Simulation summary

Task: estimate the rev-vdW-DF2 result for the surface reaction BO(ads) → B(ads) + O(ads) on Al/Co-terminated CoAl(110) (remark: not checked against measurements).
Answer: reaction energy (each species adsorbed separately) 0.65 eV

Q: What does optB88-vdW//rev-vdW-DF2 give for the reaction MoH2Cp2* + H* → MoH2(Cp)* + CpH* on Mo(110) (remark: this method puts whole depositions too far uphill)?
A: The reaction energy (each species adsorbed separately) is -1.31 eV.

Task: estimate the r2SCAN+rVV10 result for the reaction MoCl5 → MoCl4* + Cl* at a full inhibitor layer of 1,2,4-triazole (bound by triazole + OH* → C2H2N3* + H2O; 2.7 per nm²) on non-crystalline Al$_2$O$_3$ with 7.2 surface OH groups per square nanometer (1.11 nm² of surface per supercell) (remark: not checked against measurements; one patch of a glass that a learned potential made; the slab has a lower form).
Answer: reaction energy (from the separated reactants to the adsorbed products) -1.70 eV

Task: estimate the optB88-vdW//rev-vdW-DF2 result for the reaction Ir(hfac)* + O* → Ir(CF3C(O)CC(CF3)O)* + OH* on Ir(211) (hfac: hexafluoroacetylacetonate) (remark: this method puts whole depositions too far uphill).
Answer: reaction energy (each species adsorbed separately) 0.05 eV

Task: estimate the optB88-vdW//r2SCAN+rVV10 result for the reaction [C6H5N]H* + MoCl5 → [C6H5N]MoCl4* + HCl at a full inhibitor layer of aniline (bound by aniline → C6H6N* + H*; 1.7 per nm²), less one molecule per cell, on bare amorphous HfO2 (1.19 nm² cell) (remark: not checked against measurements; one patch of a glass that a learned potential made; other bonds change too; the reference layer relaxed to a lower form).
Answer: reaction energy (from the separated reactants to the adsorbed products) -3.04 eV and reaction energy (from the separated reactants to the separated products) -2.00 eV

Q: What does RPBE//rev-vdW-DF2 give for the reaction HCO* → CH* + O* on Al/Sc-terminated Al3Sc(111) (remark: not checked against measurements)?
A: The reaction energy (each species adsorbed separately) is -1.71 eV.

Q: What does rev-vdW-DF2 give for the reaction CH3Cl* → CH3* + Cl* on Co(0001) (remark: not checked against measurements)?
A: The reaction energy (each species adsorbed separately) is -1.69 eV.

Task: estimate the optB88-vdW//rev-vdW-DF2 result for the reaction cyclo[C(CHCH)CHCHCHCHCH]* + O* → cyclo[C(CHC)CHCHCHCHCH]* + OH* on Ru(0001) (remark: not checked against measurements).
Answer: reaction energy (each species adsorbed separately) 0.48 eV

Q: What does RPBE//rev-vdW-DF2 give for the reaction AlFI* → AlF* + I* on Al-terminated γ-TiAl(110) (remark: this method puts whole depositions too far uphill)?
A: The reaction energy (each species adsorbed separately) is 0.25 eV.

Q: What does rev-vdW-DF2 give for the reaction CH3N(CH2)CH2* → CH3N(CH)CH2* + H* on Al/Ir-terminated IrAl(110) (remark: not checked against measurements)?
A: The reaction energy (each species adsorbed separately) is -0.20 eV.

Q: What does rev-vdW-DF2 give for splitting of chemisorbed SiBr$_4$ into adsorbed SiBr$_3$ and a bromine adatom on Si-terminated TaSi$_2$(10-12) (remark: not checked against measurements)?
A: The reaction energy (each species adsorbed separately) is -1.41 eV.

Task: estimate the r2SCAN+rVV10//rev-vdW-DF2 result for the elementary step CHCHC* + * → CHC* + CH* on Al-terminated RuAl(100) (remark: not checked against measurements).
Answer: reaction energy (each species adsorbed separately) 1.02 eV

Q: What does optB88-vdW//r2SCAN+rVV10 give for the reaction N-H* + WOCl4 → N-WCl4(OH)* on amorphous Si3N4 with 4.3 NH2 and 4.3 NH per nm² (1.16 nm² cell) (remark: not checked against measurements; its edge-sharing tetrahedra may be unusually reactive; one patch of a glass that a learned potential made; other bonds change too; the slab has a lower form)?
A: The reaction energy (from the separated reactants to the adsorbed products, with the surface annealed) is -1.55 eV.

Task: estimate the HSE06-D3(BJ)//r2SCAN+rVV10 result for the ligand transfer O* + SF4 → O-SF3* + F*, which hands F to a top Sn atom (originally bonded to 5 O) on bare r-SnO$_2$(110) (r = rutile) (periodic surface cell, 1.29 nm² in area) (remark: not checked against measurements; sensitive to the slab's thickness).
Answer: reaction energy (from the separated reactants to the product) -1.98 eV

Q: What does r2SCAN+rVV10 give for the reaction Cl* + H* → HCl(g) (recombinative desorption) at the two atoms of one dimer (Si-Cl and Si-H) on otherwise H-covered Si(001)-2×1, with one Sn atom just under the site (2.36 nm² cell) (remark: not checked against measurements)?
A: The reaction energy (to the separated products) is 2.97 eV.

Task: estimate the optB88-vdW//rev-vdW-DF2 result for CH$_3$CH(CH$_2$)CH$_3$ group transfer from adsorbed Al(CH$_3$CH(CH$_2$)CH$_3$)F$_2$ to the Al-terminated Al$_3$Ti(110) surface leaving adsorbed AlF$_2$ (remark: this method puts whole depositions too far uphill).
Answer: reaction energy (each species adsorbed separately) 0.57 eV